Calculated properties

Ga₂Ca₂Sr [I4/mmm, tetragonal], tantalum substituting for strontium, on 1 of 5 sublattice sites by r2SCAN+SOC → DOS within ~0.4 eV of EF 0.695 states/eV per atom